Calculated properties

Br8 Cd1 Fe2 (space group C2/m, #12) was studied in r2SCAN+U+rVV10, where its C11 equals 19.6 GPa, its C12 equals 9.1 GPa, its C13 equals 7.1 GPa, its C22 equals 13.9 GPa, its C23 equals 5.7 GPa and its C33 equals 32.4 GPa.